Calculated properties

formula	symmetry	theory	remark	maximum magnetic moment on an individual atom [μB]	saturation magnetic polarisation J_s [T]	energy by which FM order is favored over the best competing order [meV per magnetic atom]
PbBi30TcSe40S8	#1	r²SCAN+rVV10	the magnetic order is undecided	2.00	0.01	-1